{"compound": "orthorhombic barium vanadium sulfide(110) surface", "system": "thickness t = 11.5 Å", "method": "MACE-MPA-0 (machine-learned potential)", "remark": "doubtful", "surface formation energy [J/m²]": 0.27}
{"compound": "intermetallic YCoSn(100) surface", "space_group": "Pnma", "system": "thickness t = 3.6 Å", "method": "r²SCAN", "average nearest-neighbor distance [angstrom]": 2.380, "height difference between the highest and lowest nuclei in the film [angstrom]": 2.427, "min. internuclear distance [angstrom]": 2.300}
{"compound": "SrGa3Al4", "space_group": "P4/mmm", "system": "Ge substituting for Al, 1 in 16", "method": "GGA-PBEsol", "DOS within ~0.4 eV of EF [states/eV per atom]": 0.288}
{"compound": "titanium tantalum germanide (TiTa2Ge6)", "space_group": "C222", "method": "GGA-PBEsol", "DOS within ~0.4 eV of EF [states/eV per atom]": 0.306}
{"compound": "YAgZrS4", "space_group": "Imma", "method": "TPSS", "calculated largest eigenvalue gap in the neighborhood of the Fermi level [eV]": 0.659, "calculated energy separation between the highest filled and lowest empty states [eV]": 0.659}
{"compound": "potassium gadolinium palladium oxide (KGdPdO3)", "space_group": "C2/m", "system": "(100) facet, thickness t = 12.5 Å", "method": "HSEsol", "largest on-site spin moment [Bohr magnetons]": 6.924}
{"compound": "ZrSHCl", "space_group": "R3m", "system": "2D sheet, layer count 2", "method": "HSE06+D3", "remark": "doubtful", "electron affinity (EA) [eV]": 5.61}
{"compound": "intermetallic Mo2W3Al", "space_group": "Cm", "method": "SevenNet-0 (machine-learned potential)", "polycrystalline transverse sound velocity [km/s]": 1.467, "θD^el [K]": 197.8}